DFT results

crystal  system  method  remark  binding energy offset of the zirconium 3d5/2 photoemission peak from the substrate's own peak [eV]
hydroxylated monoclinic ZrO2(-111), with 4.5 bridging OH per nm²  surface Zr atom (bonded to 6 O, and to N of the adsorbate; 1.3 Å below the adsorbate-free surface's top heavy atom) beside the adsorbed product of the step O-H* + O-Zr(NMe2)3* → (O)2Zr(NMe2)2* + HNMe2 (earlier: Zr(NMe2)4 binds at O-H and loses NMe2 as HNMe2), coverage 0.75 per nm²  HSE06 ΔSCF on r²SCAN+rVV10 geometries  its lab check passed, but had no case like this; the product may have lower forms; less sure for a transition metal in a compound  -0.12